Simulation summary

C₈H₂I₄O₄ in C2/m
functional: rVV10
wavenumber of the lowest-lying optical phonon at the Brillouin zone centre (negative if imaginary): 29.16 cm-1